DFT results

## clean (-111)-oriented monoclinic ZrO2 surface, F atom (in F4W; bonded to W; one of 2 alike) of the adsorbed product of the step WF5* → WF4* + F* (earlier: WF6 dissociates at its bond to F), coverage 0.75 × 10¹⁴ cm⁻²
r²SCAN+rVV10 results
remark: the product may have lower forms
bond distance R(F–W): 1.84 angstrom
z coordinate relative to the highest non-hydrogen atom of the slab without adsorbate: 3.3 angstrom